Ga2Mg3Rh(001) slab in Immm, No. 71, 7.7 Å film by HISS (remark: doubtful: it includes the strain energy of another functional's geometry) -> surface energy 0.79 J/m²
RhIn2 in Fm-3m, (111) surface, 14.5 Å film by PET-OMAD-S (machine-learned potential) -> surface energy 0.87 J/m²
Ag5Se6Sn(010) slab in C2/m, No. 12, 5.8 Å film by PBEsol -> surface energy 0.53 J/m²
Al4Pt2Ru(10-11) slab in R-3m, No. 166, 10.8 Å film by MS-PBEl (remark: doubtful: it includes the strain energy of another functional's geometry) -> surface energy 1.99 J/m²
CaZn5Zr4(110) slab in P4/mmm, No. 123, 7.1 Å film by PBEsol -> surface energy 1.52 J/m²
CoIn(10-10) slab in P6/mmm, No. 191, 10.4 Å film by HISS (remark: doubtful: it includes the strain energy of another functional's geometry) -> surface energy 0.96 J/m²
In3Sn(111) slab in Pm-3m, No. 221, 13.6 Å film by HSE06 (remark: doubtful: it includes the strain energy of another functional's geometry) -> surface energy 0.40 J/m²
Al6Au2Pd(100) slab in Immm, No. 71, 4.2 Å film by PBEsol -> surface energy 1.32 J/m²
GeSb2Ti5(101) slab in I4/mcm, No. 140, 9.2 Å film by PBEsol -> surface energy 1.67 J/m²
Ag3Ti2(100) slab in P4/nmm, No. 129, 5.0 Å film by r2SCAN (remark: doubtful) -> surface energy 1.55 J/m²
KPZn(11-20) slab in P63/mmc, No. 194, 4.0 Å film by PET-MAD-S 1.6+D3(BJ) (machine-learned potential) -> surface energy 0.67 J/m²
Au2LaZn2(100) slab in I4/mmm, No. 139, 4.1 Å film by HSE06 (remark: doubtful: it includes the strain energy of another functional's geometry) -> surface energy 1.05 J/m²